[LAK on r2SCAN geometries] amorphous phase of InGaZnO4 (3 K/ps quench), Ga atom (bonded to 5 O at 1.84 to 2.29 Å), defect-free, quenched sample 4 (remark: such values missed their lab check; a learned potential made the glass): ⁷¹Ga quadrupole coupling C_Q (eQV_zz/h) = 17.5 MHz